DFT results

AM05 run on NaCl-type BaSe, +3.6% uniaxial strain along [111] finished: hole conductivity effective mass (directional harmonic mean) = 0.485 m_0, E_strain = 6.137 meV per atom, uniaxial stress σ (positive in tension) = 1.605 GPa
PBEsol run on AlO₃Sc (Cm), -2.4% uniaxial strain along [100], other dimensions held (remark: doubtful) finished: hole conductivity effective mass (directional harmonic mean) = 1.504 m_0